Rb3K3Se4S2 (space group P-62m) by r2SCAN+rVV10 => distance to the next valence band 0.00 eV
SrGeSe2 (space group Pmn21) by r2SCAN+rVV10 => distance to the next valence band 0.03 eV
K2TlScF6 (space group R-3) by DFT (r2SCAN) => distance to the next valence band 1.55 eV
CuGaSiSe4 (space group I-4) by DFT (r2SCAN) => distance to the next valence band 0.00 eV
W3MoTe6Se2 (space group P-6m2) by r2SCAN+rVV10 => distance to the next valence band 0.08 eV
Ac2TiP2N6 (space group R-3m) by DFT (r2SCAN) => distance to the next valence band 0.66 eV
C4H4O2 (space group P21) by r2SCAN+rVV10 => distance to the next valence band 0.30 eV
K2LiCuH4 (space group Fddd) by DFT (r2SCAN) => distance to the next valence band 0.07 eV
CsRb2CdCl5 (space group I4/mcm) by r2SCAN+rVV10 => distance to the next valence band 0.00 eV
Ca4AsI5 (space group C2/m) by r2SCAN+rVV10 => distance to the next valence band 0.21 eV
Rb4Nd3ErO8 (space group R-3m) by DFT (r2SCAN) => distance to the next valence band 0.00 eV
wöhlerite (Na2Ca4ZrNbSi4O17F) by DFT (r2SCAN) => distance to the next valence band 0.00 eV
SrIn2Te2Se2 (space group Cccm) by r2SCAN+rVV10 => distance to the next valence band 0.00 eV
B20 RuSi by DFT (r2SCAN) => distance to the next valence band 0.18 eV
SeF4 (space group P2_12_12_1) by r2SCAN+rVV10 => distance to the next valence band 0.20 eV
C4H10O (space group P1) by r2SCAN+rVV10 => distance to the next valence band 0.21 eV
MgSi2B12 (space group Pnma) by DFT (r2SCAN) => distance to the next valence band 0.00 eV
C10H19Cl2N5O2 (space group P2_1) by r2SCAN+rVV10 => distance to the next valence band 0.00 eV
Ca2ZnP2 (space group P63/mmc) by DFT (r2SCAN) => distance to the next valence band 0.00 eV
Sr3La4O9 (space group Cc) by DFT (r2SCAN) => distance to the next valence band 0.00 eV
CaSnO3 (space group Pnma) by DFT (r2SCAN) => distance to the next valence band 0.00 eV
C10H8I3N2Sb (space group P-1) by r2SCAN+rVV10 => distance to the next valence band 0.24 eV
K3SnSe3 (space group P2_1/c) by r2SCAN+rVV10 => distance to the next valence band 0.14 eV
Y2HgS4 (space group Fd-3m) by r2SCAN+rVV10 => distance to the next valence band 0.00 eV
AgSeH (space group Ama2) by DFT (r2SCAN) => distance to the next valence band 0.79 eV
C13H8BrI2NO (space group P-1) by r2SCAN+rVV10 => distance to the next valence band 0.05 eV
Ba2SrRe2N6 (space group C2/m) by DFT (r2SCAN) => distance to the next valence band 0.23 eV
YScTeO6 (space group P-31c) by DFT (r2SCAN) => distance to the next valence band 0.00 eV
NaNdP2S6 (space group P-1) by DFT (r2SCAN) => distance to the next valence band 0.02 eV
MgGaRhO4 (space group P4_122) by DFT (r2SCAN) => distance to the next valence band 0.03 eV
C17H12N2O (space group P-1) by r2SCAN+rVV10 => distance to the next valence band 0.27 eV
Cs2LiIrCl6 (space group P-3m1) by r2SCAN+rVV10 => distance to the next valence band 0.00 eV